| Formula | System | Method | Remark | Smallest-magnitude principal value of the ¹⁸⁹Os hyperfine tensor [MHz] | Intermediate-magnitude principal value of the ¹⁸⁹Os hyperfine tensor [MHz] | Largest-magnitude principal value of A(¹⁸⁹Os) [MHz] |
|---|---|---|---|---|---|---|
| monoclinic gallium oxide | point defect Os_Ga, charge +1, spin 1, on the Ga site with 6 O at a mean 2.00 Å, about Cs symmetry, nucleus: Os with 6 O at 1.96 to 2.06 Å, part of the defect and with the most spin | HSE | transition-metal guests' couplings missed their lab check; much of the isotropic part may be the PAW potential's error; the PAW potential made test molecules' isotropic parts too large; the orbital term is left out, and may be large; the isotropic part lacks core polarization; in a test radical the isotropic part was over 25% off the all-electron value | -253 | -385 | -390 |